pyrite-type SiP2, (111) surface, outermost layer P, subsurface 4 Si
functional: DFT (r2SCAN)
workfunction: 4.54 eV

AgPtO2 (space group P2/m, monoclinic), silver vacancy defect, 1c site (0, 0, 0.5)
functional: r2SCAN with HSE06 band edges
remark: further charges may be stable
number of unpaired electrons per defect of charge 0: 1
number of unpaired electrons per defect of charge -1: 0.00